DFT results

CNTi2 (I4_1/amd), vacancy-assisted Fe migration, atomically ordered alloy, impurity substituting for titanium and paired with a vacant titanium site
functional: r2SCAN
q_Bader(Fe) at the transition state: 0.97 e
Fe magnetic moment at the saddle point: 2.68 Bohr magnetons
saddle-point relaxation volume: 4.1 Å^3
shortest Fe-C interatomic distance at the saddle point: 1.98 Å
shortest Fe-N interatomic distance at the saddle point: 1.99 Å
shortest Fe-Ti interatomic distance at the saddle point: 2.48 Å

bare WC(0001), ending in W, ordered monolayer of the thiol C10H5F17S (R-SH → RS* + ½ H2, R = 1H,1H,2H,2H-perfluorodecyl), Γ = 2.28 molecules nm⁻², 1/cell
functional: optB88-vdW on rev-vdW-DF2 geometries
remark: not checked against measurements; noisy by about 0.05 eV
bare-surface work function Φ0: 5.07 eV